Computed values

Crystal & Space group & Theory & Volume per atom [Å^3/atom] \\
\hline
monoclinic NiLa$_{4}$Se$_{3}$ & P2/c, monoclinic & r²SCAN+rVV10 & 27.8 \\